{"formula": "La2ZnTi3O10", "sg": "I-4m2", "xc": "r2SCAN", "magnitude of the Zn quadrupole coupling constant [MHz]": 26.4, "max. NQR freq. (Zn) [MHz]": 7.91}